Crystal & System & Method & Remark & E$_B$(Rh 3d5/2) (E$_F$ = 0, calibrated to one experimental line) [eV] & Rh 3d5/2 binding energy shift relative to the substrate peak [eV] \\
\hline
uncovered (111) face of rhodium & surface Rh atom (bonded to 9 Rh, and to Ru of the adsorbate; level with the adsorbate-free surface's top heavy atom) beside the adsorbed product of the step Ru(dmbd)(CO)3 → Ru(dmbd)(CO)2* + CO* (dmbd = 2,3-dimethylbutadiene), coverage 1.01 per nm² & PBEsol ΔSCF on r2SCAN+rVV10 geometries & its lab check passed, but had no case like this; the product may have lower forms & 306.91 & -0.30 \\